{"formula": "Ba12Ni2Bi5Te", "sg": "Pm, no. 6", "xc": "r2SCAN+rVV10", "rigidity modulus [GPa]": 13, "tensile modulus [GPa]": 33}
{"formula": "Zr2Sn (0001)", "sg": "P63/mmc, no. 194", "xc": "r²SCAN", "surface energy [J m⁻²]": 1.60}
{"formula": "Li2ZnGeS4", "sg": "Pc", "xc": "HSE06", "computed bandgap energy [eV]": 3.90, "measured": "band gap = 3.49 eV (β, monoclinic)"}
{"formula": "K5CuSb2", "sg": "R-3m, no. 166", "xc": "r2SCAN+rVV10", "ρ [g cm⁻³]": 2.99, "energy relative to the most stable decomposition products [meV per atom]": 4, "cohesion energy [eV/atom]": 2.27}
{"formula": "Mg2ZnBeTe4", "sg": "Pc, no. 7", "xc": "r2SCAN+rVV10", "E_form [eV/atom]": -0.74}
{"formula": "AgMgInTe3", "sg": "C2221, no. 20", "xc": "r2SCAN+rVV10", "magnetic moment per atom [Bohr magnetons per atom]": 0.00}
{"formula": "Li3Cd28VSe32", "sg": "R3, no. 146", "xc": "HSE06", "computed bandgap energy [eV]": 1.29}
{"formula": "BeAs2O6 (110)", "sg": "C2/c, no. 15", "case": "against: GaAs", "xc": "r2SCAN+rVV10", "ionisation potential from a semi-local functional [eV]": 9.81, "electron affinity (semilocal DFT) [eV]": 5.98}
{"formula": "trüstedtite (trinickel tetraselenide)", "xc": "r²SCAN", "largest site-resolved magnetic moment [μ_B]": 0.47, "volume magnetization μ0M [T]": 0.04, "absolute DOS spin polarization at EF [%]": 57}
{"formula": "scheelite-type zirconium silicate", "xc": "r²SCAN", "computed bandgap energy [eV]": 4.74, "measured": "ZrSiO4 (amorphous): band gap = 6.0 eV"}
{"formula": "Mn17O4(AsO6)2(AsO4)4", "sg": "P-1, no. 2", "xc": "r2SCAN+U", "magnetic moment per atom [Bohr magnetons per atom]": 0.00}
{"formula": "Ga3AsSe3", "sg": "Cm", "xc": "r2SCAN+rVV10", "rigidity modulus [GPa]": 29, "tensile modulus [GPa]": 72}
{"formula": "CuAlTe2", "sg": "P-4m2", "case": "interstitial H", "xc": "the study of a defect (r2SCAN, against HSE06's band edges)", "E_form (mid-gap Fermi level, growth conditions favoring the defect) [eV]": 1.52}
{"formula": "CsV4C4", "sg": "Cmmm, no. 65", "xc": "r²SCAN", "volume [Å³ per atom]": 15.6}
{"formula": "Ni8N", "sg": "Pmma", "case": "(001) surface", "xc": "r²SCAN", "remark": "on (001), O next to Ni, H to N", "H2O dissociation barrier starting from the gas-phase molecule at the r2SCAN level [eV]": 0.67, "r2SCAN activation energy for dissociation of adsorbed H2O [eV]": 0.87, "DFT-r2SCAN transition-state energy for bond cleavage in H2O [eV]": 0.67, "dissociative chemisorption energy of H2O with fragments on neighbouring sites at the r²SCAN level [eV]": 0.39}
{"formula": "ordered Mg0.5Hg0.5In2Se4", "sg": "P-4, no. 81", "case": "neutral In vacancy, In-rich conditions", "xc": "r2SCAN+rVV10", "E_f [eV]": 3.72}
{"formula": "ThHfSi2O8", "sg": "C2/c, no. 15", "xc": "r²SCAN", "ρ [g cm⁻³]": 6.81, "energy relative to the most stable decomposition products [meV per atom]": 25, "cohesion energy [eV/atom]": 7.21}
{"formula": "CaY2Ir2GeSi2", "sg": "Cmcm, no. 63", "xc": "r²SCAN", "volume [Å³ per atom]": 19.5}
{"formula": "KSr3Ir6O19", "sg": "R3, no. 146", "xc": "r²SCAN", "magnetic moment per atom [Bohr magnetons per atom]": 0.00}
{"formula": "La2SiO4Te", "sg": "Pbcm, no. 57", "xc": "r²SCAN", "computed minimum vertical gap between the valence and conduction bands [eV]": 2.54}
{"formula": "PbCdBr4 (201)", "sg": "P212121, no. 19", "xc": "r2SCAN+rVV10", "surface energy [J m⁻²]": 0.25}
{"formula": "Ru8B3", "sg": "P63/mmc, no. 194", "xc": "r²SCAN", "volume [Å³ per atom]": 11.9}
{"formula": "BiTeSe (20-1)", "sg": "C2/m, no. 12", "xc": "r2SCAN+rVV10", "ionization potential (IP) [eV]": 5.13}
{"formula": "ordered Sn0.5Ge8.5As", "sg": "R3m, no. 160", "xc": "r2SCAN+rVV10", "Wulff-averaged surface energy [J m⁻²]": 0.49, "largest {hkl} Wulff area fraction [%]": 71, "particle flatness (Wulff model)": 4.71, "equilibrium crystal shape (ECS) elongation": 1}